Formula  System  Method  Remark  Valence band maximum below the vacuum level [eV]
boron monoselenide  sheet  HISS  -  6.4
Ga2Mg2S5  sheet, two layers, parallel, S over a deeper S  HSE06+D3  -  6.1
CaClSTl  sheet  rev-vdW-DF2  doubtful  7.2
AlGaSSe  sheet, two layers, parallel, Se over Se  PBEsol+D3(BJ)  doubtful  5.0
silicon disulfide  sheet, two layers, turned 180°, S over a deeper S  MS1  -  6.7
GaInSSe2  sheet  LAK  doubtful  4.8
Te2As2S  sheet  r²SCAN+D3(BJ)  -  5.0
HNbS2  sheet, two layers, turned 180°, S over Nb  r²SCAN+D3(BJ)  -  6.5